{"compound": "CaSnS3", "space_group": "R-3", "method": "r²SCAN", "bulk modulus B0 [GPa]": 63}
{"compound": "Cl8Cs2Mn3", "space_group": "C2/m", "method": "r2SCAN+U+rVV10", "mean Bader basin volume V_Bader of Cs [Å^3]": 38.1, "mean Bader basin volume V_Bader of Mn [Å^3]": 11.5, "mean Bader basin volume V_Bader of Cl [Å^3]": 31.6}